DFT results

formula, symmetry, case, theory, remark, result
Nb5Ru, P4/mmm, -1% equibiaxial strain in (001), r²SCAN, -, unit-cell edge length a 3.207 Å; c-axis length 9.901 Å; calculated density 9.225 g/cm³; average nearest-neighbor distance ⟨dNN⟩ 2.792 Å; shortest Ru nearest-neighbour distance 2.765 Å; maximum distance from Ru to its first-shell neighbors 2.765 Å
Ba3SrMn2O6, C2, constrained to the Ba3SrCu2O6 lattice, LDA, -, density of states within about 0.4 eV of the Fermi energy 0.184 states/eV per atom; spin polarisation of the electronic states near the Fermi level -32.90 %; maximum atom-resolved spin moment 3.228 μ_B
Lu4FeCd3, P4/mmm, -, GAM, -, formation energy per atom 0.00 eV/atom
NbCu3Al, Cmcm, +1.5% uniaxial strain along [001], r²SCAN, -, maximum distance from Nb to its first-shell neighbors 3.179 Å; mean lateral strain ε_lat -0.615 %
SrPtH4, Immm, "+3.38% shear, axes [001] and [100]", PBEsol, -, reciprocal of the direction-averaged inverse hole effective mass 0.422 m₀; E(ε) − E(0) 0.622 meV atom⁻¹; shear stress 0.498 GPa
beta-uranium disilicide, -, +3% equibiaxial strain in (10-10), r²SCAN, -, lowest ω_opt(Γ) (< 0 if imaginary) 158.6 1/cm
Rh3PtCu4, P2/m, -, r²SCAN, -, volume per atom 13.0 Å³ per atom
Cs2HAuBr6, I4/mmm, -, r2SCAN+D3(BJ), -, calculated Eg 1.55 eV
Pd3AgSn2Sb6, R-3, -, r²SCAN, -, calculated Eg 0.00 eV
C6H2Cl2N2O, P212121, -, r2SCAN+D3(BJ), doubtful, reciprocal of the direction-averaged inverse hole effective mass 7.514 m₀
Mg3S2Se, Imm2, -, GLLB-SC, -, calculated Eg 5.47 eV
BaSrZn2Cl8, I-4, -, DD-r2SCANH, -, energy at which optical absorption first reaches 10 per micrometre 8.139 eV; 589 nm reflectivity 6.318 %; refractive index n (λ = 589 nm) 1.671; extinction coefficient at 589 nm 0.000; refractive index n (λ = 193 nm) 1.862; extinction coefficient at 193 nm 0.000
B2Al5As4Bi3, R3m, at 1 GPa, PET-OMAD-S (machine-learned potential), -, volume per atom 23.1 Å³ per atom
CsAsF4 (cesium tetrafluoroarsenite), C2, -, SCAN, -, CBM effective mass 1.38 m₀
Ca2PtNi3, R-3m, -, MACE-MPA-0 (machine-learned potential), -, K0 94 GPa
UCo6Ge6, P6/mmm, +1.6% strain applied along the [11-20] axis, MACE-MPA-0 (machine-learned potential), -, E(ε) − E(0) 2.066 meV atom⁻¹; uniaxial stress σ (positive in tension) 3.046 GPa
Mg2SiTe4, I-42m, -, HSE06, -, formation energy per atom -0.61 eV/atom
PuNTe, P4/nmm, -, PBEsol, -, density of states within about 0.2 eV of the Fermi energy 1.740 states/eV per atom; spin polarisation of the electronic states near the Fermi level 78.27 %; maximum atom-resolved spin moment 3.924 μ_B
Ti3V3MoCo, R-3, -, HSE06, -, density of states within about 0.4 eV of the Fermi energy 0.669 states/eV per atom
TlTiSe2, C2/c, -, LAK, -, total magnetic moment per atom 0.25 μB/atom
WSn2S3Te2Se, Cm, -, HSE06, doubtful: it includes the strain energy of another functional's geometry, formation energy per atom -0.18 eV/atom
Mg2CdS2Te, Cmc2_1, +3% equibiaxial strain in (001), r²SCAN, -, E(ε) − E(0) 11.92 meV atom⁻¹; mean biaxial stress (tension positive) 2.376 GPa
YZnAl4, F-43m, -, mBEEF, -, formation energy per atom -0.15 eV/atom
Ta2Sn2S6TeSe, Cm, -, PET-OMAD-S (machine-learned potential), without LO-TO splitting, highest phonon wavenumber at q = 0 (without LO–TO splitting) 332 1/cm
M'-lutetium orthotantalate, -, -, HSE06, -, calculated Eg (direct) 6.025 eV
Hg2Cd2S3Te, Cm, -, vdW-DF-C09, -, formation energy per atom -0.43 eV/atom
ZrPdNi2Si4, Pm, -, SevenNet-l3i5 (machine-learned potential), -, K0 149 GPa
Pb4SbBr5, C2/m, -, GLLB-SC, -, reciprocal of the direction-averaged inverse hole effective mass 0.279 m₀
VW3Se7Te, P3m1, -, HSE06+D3(BJ), doubtful: it includes the strain energy of another functional's geometry, formation energy per atom -0.60 eV/atom
HfSnS4, C2/m, +1.5% biaxial strain in the (100) plane, rev-vdW-DF2, -, calculated Eg 0.00 eV
Sr2PdLiAs2, P-6m2, -, PBEsol, -, formation energy per atom -0.98 eV/atom
ScInGe, Cmcm, -, HSE06, -, K0 75 GPa